DFT results

Task: estimate the r2SCAN+rVV10 result for C11H19N3O3 (P1, triclinic).
Answer: E_f -0.30 eV/atom

Task: estimate the r2SCAN+U result for CuPdF4 (Pnc2, orthorhombic).
Answer: E_f -1.61 eV/atom

Task: estimate the r2SCAN+rVV10 result for K2AcSbTe4 (P2/m, monoclinic).
Answer: E_f -1.16 eV/atom

Q: What does r²SCAN give for Sc3Hf2Sb3 (P63/mcm, hexagonal)?
A: The E_f is -0.82 eV/atom.

Task: estimate the r²SCAN result for Ni5GeB (P4/mmm, tetragonal).
Answer: E_f -0.22 eV/atom

Q: What does r²SCAN give for Pd8CuTe2 (Immm)?
A: The E_f is -0.20 eV/atom.

Q: What does r2SCAN+U give for NaVO(PO4) (P21/c)?
A: The E_f is -2.56 eV/atom.

Q: What does r2SCAN+rVV10 give for Ag5SbTe6 (C2/m, monoclinic)?
A: The E_f is -0.05 eV/atom.

Q: What does r2SCAN+rVV10 give for C18H15NO5 (Cc, monoclinic)?
A: The E_f is -0.23 eV/atom.

Task: estimate the r²SCAN result for Ti2TaRu3 (P4/mmm).
Answer: E_f -0.69 eV/atom

Task: estimate the r²SCAN result for Y2PdCuAl4 (Amm2, orthorhombic).
Answer: E_f -0.68 eV/atom

Task: estimate the r²SCAN result for RbRhS2 (R-3m).
Answer: E_f -0.90 eV/atom

Q: What does r²SCAN give for Na3PtF7 (Cm)?
A: The E_f is -2.36 eV/atom.

Task: estimate the r2SCAN+rVV10 result for K3CeU2Se6 (C2/m, monoclinic).
Answer: E_f -1.77 eV/atom

Task: estimate the r²SCAN result for LiRuF5 (C2/c, monoclinic).
Answer: E_f -2.33 eV/atom

Q: What does r2SCAN+rVV10 give for C13H10F3NO2 (P-1, triclinic)?
A: The E_f is -0.41 eV/atom.

Task: estimate the r2SCAN+rVV10 result for In4BrCl3 (Pmn21, orthorhombic).
Answer: E_f -0.91 eV/atom

Task: estimate the r²SCAN result for Ca4NF5 (Immm, orthorhombic).
Answer: E_f -3.41 eV/atom

Task: estimate the r2SCAN+U+rVV10 result for Cs2HgMnBr6 (Fm-3m, cubic).
Answer: E_f -1.39 eV/atom

Q: What does r2SCAN+rVV10 give for IrBi4 (I41/a, tetragonal)?
A: The E_f is 0.08 eV/atom.

Q: What does r²SCAN give for SrY4In5 (P4/mmm, tetragonal)?
A: The E_f is -0.59 eV/atom.

Task: estimate the r²SCAN result for Mg2NiSn2 (C2/m, monoclinic).
Answer: E_f -0.16 eV/atom

Task: estimate the r2SCAN+rVV10 result for KMgScCl6 (P-31c, trigonal).
Answer: E_f -2.39 eV/atom

Task: estimate the r²SCAN result for RbK2OsO4 (I-4m2, tetragonal).
Answer: E_f -1.51 eV/atom

Q: What does r2SCAN+U give for Mn2P4O13 (C2221)?
A: The E_f is -2.31 eV/atom.

Task: estimate the r²SCAN result for ScPd5Ga (P4/mmm, tetragonal).
Answer: E_f -0.72 eV/atom

Task: estimate the r²SCAN result for SmCo2Al8 (Pbam, orthorhombic).
Answer: E_f -0.45 eV/atom

Task: estimate the r2SCAN+rVV10 result for C8H12N6NiO6 (P21/c, monoclinic).
Answer: E_f -0.46 eV/atom

Task: estimate the r²SCAN result for Ag6V2O5(AsO4)2 (C2/c, monoclinic).
Answer: E_f -1.28 eV/atom

Q: What does r²SCAN give for GeSi3 (P-4m2, tetragonal)?
A: The E_f is 0.01 eV/atom.

Q: What does r²SCAN give for Y8NiAg2 (C2/m, monoclinic)?
A: The E_f is -0.14 eV/atom.

Task: estimate the r²SCAN result for PdPtSb (Pnma, orthorhombic).
Answer: E_f -0.33 eV/atom